rhombohedral In₇N₂P₄As (R3m) by PET-OMat-S (machine-learned potential) → bulk modulus 64 GPa
monoclinic MoNb₃W₄ (Cm) by SevenNet-l3i5 (machine-learned potential) → bulk modulus 244 GPa
Cu2CdGeS2Se2 (Fmm2) by GGA-PBEsol → bulk modulus 73 GPa
rhombohedral Al₂GaGe (R3m) by PET-OMat-S (machine-learned potential) → bulk modulus 58 GPa